Formula  Symmetry  Case  measured  Functional  Remark  Result
Ni2Cu4Al  C2/m  -  -  DFT-PBEsol  -  calculated bandgap 0.0 eV
Co3CuAl2  P3m1  at 6 GPa  -  PBEsol+DMFT  -  highest long-lived on-site d-electron moment in the paramagnetic (PM) phase 0.508 μ_B; largest instantaneous d-shell moment m_inst 1.497 μ_B; ratio of the quasiparticle effective mass to the band mass 1.761
Cs2TiCl4IBr  I4mm  -  -  DFT-PBEsol  -  calculated bandgap 1.3 eV
CO₂  R3̄c  at 2 GPa  -  r²SCAN+D3(BJ)  doubtful  directionally averaged hole effective mass (harmonic mean) 3.896 m_0
Hg₃S₂Te  Cc  P1 order  -  PET-OMat-S (machine-learned potential)  -  S-wave velocity of the polycrystalline material 1.391 km/s; Debye temperature (elastic) 149.8 K
CTe₂  P4₂/mnm  -  -  r²SCAN+D3(BJ)  -  lattice parameter a 6.887 angstrom; lattice parameter c 4.602 angstrom; density 4.066 g/cm³; nearest-neighbor distance averaged over all atoms 1.905 angstrom; minimum first-shell coordination distance d_min of C 1.905 angstrom; longest C–X distance (X = first-shell neighbor) 1.905 angstrom
KGaBr₆  P1  -2% uniaxial strain along [001]  -  DFT (LDA)  doubtful  directionally averaged hole effective mass (harmonic mean) 2.836 m_0
Fr3KBr4  Cmmm  +1.5% uniaxial strain along [010]  -  DFT-HSE06  -  average volume per atom 49 Å³/atom
Ba₈LaYO₁₀  P4  -  -  optPBE-vdW  -  average DOS within approximately ±0.4 eV of the Fermi level 0.225 states/eV per atom
Sc₃Zr₂Co₂  C2/m  at 4 GPa  -  DFT-r2SCAN  -  lattice parameter a 10.89 angstrom; b-axis length 3.216 angstrom; lattice parameter c 8.202 angstrom; density 5.524 g/cm³; nearest-neighbor distance averaged over all atoms 2.531 angstrom; minimum first-shell coordination distance d_min of Co 2.474 angstrom
Cd3In  Pm-3m  +1.6% biaxial strain in the (001) plane  -  SevenNet-l3i5 (machine-learned potential)  -  average volume per atom 24 Å³/atom
Zr₂N₂O  Cmc2₁  on the lattice of Ti2N2O  -  DFT-PBEsol  -  highest Gamma-point phonon wavenumber of the calculated cell 889.5 1/cm
Sn₅Ge₃O₈  P4mm  +1.5% biaxial strain in the (001) plane  -  r²SCAN+rVV10  -  conduction-band effective mass 0.26 m_0
Rh₆PdPt  Cmmm  -  -  DFT-PBEsol  -  average DOS within approximately ±0.2 eV of the Fermi level 1.472 states/eV per atom; isotropic shear modulus μ (Hill approximation) 148.3 GPa; Hill Young's modulus EH 378.9 GPa; Poisson's ratio νH in the Hill approximation 0.277; longitudinal sound velocity vl (polycrystalline) 5.904 km/s; S-wave velocity of the polycrystalline material 3.277 km/s
Ta₂VWN₄  P3m1  -3.6% biaxial strain in the (0001) plane  -  DFT (LDA)  -  average DOS within approximately ±0.2 eV of the Fermi level 0.235 states/eV per atom
Ba₂Au₆MgTl₅  Pm  -  -  AM05  -  average DOS within approximately ±0.4 eV of the Fermi level 0.411 states/eV per atom
Al₃B₃N₄As₂  P3m1  -0.5% biaxial strain in the (0001) plane  -  rev-vdW-DF2  -  average volume per atom 11 Å³/atom
wurtzite BeO  -  -3.6% uniaxial strain along [1-100]  unstrained BeO (P63mc): refractive index = 1.73; unstrained BeO (wurtzite, P63mc): exciton binding energy = 175 meV  HSE06+BSE  -  lowest direct exciton binding energy 0.654 eV; lowest bright exciton energy 9.033 eV; 589 nm refractive index with excitonic contributions included 1.790
NaAgBaFeV₂O₈  P3m1  +1% biaxial strain in the (0001) plane  -  DFT-HSE06  doubtful: a missing or small moment may come from starting with too little spin, or none  minimum first-shell coordination distance d_min of Fe 2.001 angstrom; longest Fe–X distance (X = first-shell neighbor) 2.005 angstrom
Sr₃As₂  P3̄m1  -  -  DFT-PBEsol  -  average volume per atom 32 Å³/atom
HfTaV2O8  C2/m  -  -  DFT-r2SCAN  -  ⟨d⟩ from the V site to its 6 NNs 1.983 angstrom
Ba₅ZnCd₅  Amm2  -1% biaxial strain in the (001) plane  -  DFT-HSE06  -  average volume per atom 36 Å³/atom
V₂InO₆  C2/m  -  -  WC  -  calculated bandgap 0.0 eV
Ba₃SrCu₄O₈  Cm  +2% biaxial strain in the (010) plane  -  DFT-r2SCAN  -  average volume per atom 16 Å³/atom
C₁₄H₈ClNO₂  P2₁2₁2₁  -  -  DSH  -  calculated bandgap 4.1 eV
Ge₂Sb₂Se₅  P3̄m1  P-3m1 order with 14% unlike pairs  -  rev-vdW-DF2  -  enthalpy of formation -0.2 eV/atom
Ti2Ru2In  P4/mbm  on the lattice of Ti2Ni2In  -  DFT-r2SCAN  -  average DOS within approximately ±0.2 eV of the Fermi level 0.893 states/eV per atom
Ta₄Al₂CN  P3̄1m  -  -  DFT-r2SCAN  -  average volume per atom 14 Å³/atom
Pd₄Si  P4/nmm  +2.4% shear strain between [100] and [001]  -  DFT-PBEsol  -  calculated bandgap 0.0 eV
Sr2ZrTiN4  P4mm  -  -  PET-MAD-S 1.6 (machine-learned potential)  -  isotropic shear modulus μ (Hill approximation) 41.72 GPa; Hill Young's modulus EH 111.8 GPa; C11 148.6 GPa; C12 135.6 GPa; C13 74.70 GPa; C33 179.3 GPa
Au₂SiSe₃  Cmc2₁  -  -  DFT-r2SCAN  -  calculated Eg (direct) 1.835 eV
Mg₃Al₂O₆  R3m  -  -  TPSSh  -  calculated bandgap 4.8 eV